DFT results

- Al8MgNi6 (space group R-3): r2SCAN meta-GGA nearest neighbours (Ni–Al) 2.42 Å, nearest neighbours (Mg–Ni) 2.49 Å
- AgYZn17 (space group R3m): r2SCAN meta-GGA plasma frequency 3.93 eV, rms Fermi velocity 6.08 ×10⁵ m/s, resistivity times mean free path 21.1 ×10⁻¹⁶ Ω m², lowest plasma frequency 3.68 eV, highest plasma frequency 4.38 eV, resistivity times mean free path along best axis 16.8 ×10⁻¹⁶ Ω m²
- Cl2O3TeZn2 (space group Pccn): r2SCAN meta-GGA r2SCAN gap without the coupling 4.06 eV
- AuCrRh2 (space group P4/mmm): r2SCAN meta-GGA sizes of spin moments (with spin-orbit coupling, Cr) 2.57 μB
- Ba2NpS6Sn (space group P21/c): r²SCAN+rVV10 electron mass (at 15° from c) 1.9 m_e, electron mass (at 15° from the normal to the bc plane) 6.4 m_e, electron mass (along b) 8.1 m_e
- CHf3P (space group Cmcm): r2SCAN meta-GGA shear modulus 114 GPa, Young's modulus 282 GPa, Poisson ratio 0.24, density 12.1 g/cm³, hydrostatic bulk modulus 178 GPa, universal anisotropy index 0.36
- B2Ni7Sr3 (space group R-3m): r2SCAN meta-GGA permittivity at 633 nm (ε1) -3.9, permittivity at 633 nm (ε2) 15
- Ag2Br6Th (space group Pnnm): r²SCAN+rVV10 volume 30 Å³/atom